LaNiO3 (C2/m) / r2SCAN+rVV10 / mass density 6.83 g/cm^3 / E_hull (compound itself excluded from the hull) 386 meV per atom / atomisation energy per atom 5.71 eV per atom; vs lab value: LaNiO3 (rhombohedral, R-3c): density 7.219 g/cm³
NaLaS2 (sodium lanthanum sulfide) (R-3m) / r2SCAN+rVV10 / mean atomic volume 26 Å³ per atom
Y4ScNi2BiF (I4/mcm) / r2SCAN / mean atomic volume 22 Å³ per atom
K2NaAlH6 (Fm-3m) / PBE / shear modulus μ 21.3 GPa / elastic modulus 51 GPa